First-principles data

At the PET-OMAD-S (machine-learned potential) level, Sb4AsPTeS3 [Cm] (remark: doubtful: it includes the strain energy of another functional's geometry) shows an energy of mixing ΔE_mix (reference states: Sb4As2TeS3 and Sb4P2TeS3, both in space group Cm) of 5.798 meV per atom.